{"compound": "Ag1 Na1 O2", "space_group": "Pmmm", "method": "HSE06", "computed smallest direct gap [eV]": 2.435, "hole mass (harmonic mean over directions) [m_e]": 1.798}
{"compound": "As1 Ge1 Se1", "space_group": "Pnna", "system": "under biaxial strain of +1.5% in the (001) plane", "method": "rev-vdW-DF2", "computed smallest direct gap [eV]": 1.050}
{"compound": "Cd1 Pb4 S4 Se1", "space_group": "R3m", "system": "uniaxial strain ∥ [11-20]: +0.75%", "method": "GW (G0W0@r2SCAN)", "computed smallest direct gap [eV]": 0.939}
{"compound": "Hf3 N8 Si3", "space_group": "C2", "system": "under biaxial strain of -0.5% in the (001) plane", "method": "HSE06@PBE", "computed smallest direct gap [eV]": 3.027}
{"compound": "Ba1 O6 Sn1 Ti2", "space_group": "Cm", "method": "HSEsol", "computed smallest direct gap [eV]": 3.036}
{"compound": "chalcopyrite MgGeP2", "system": "at 4.5 gigapascals", "method": "OFR2", "computed smallest direct gap [eV]": 1.327, "experimental value": "MgGeP2 (sphalerite, F-43m) at ambient pressure: band gap 2.0 eV"}
{"compound": "Pt2 S2 Se4 Sn1", "space_group": "P3m1", "method": "MS2", "remark": "doubtful: the gap is so narrow that the bands may be crossed or inverted", "computed smallest direct gap [eV]": 1.046}
{"compound": "K2 Pd1 S2", "space_group": "Cmc2_1", "method": "RS-DDH", "computed smallest direct gap [eV]": 3.012}